Calculated properties

Task: estimate the a fit to the RPA's screening (on r2SCAN's bands) result for potassium zinc antimonide (KZnSb) (space group P6_3/mmc).
Answer: inverse screening radius 1.10 Å⁻¹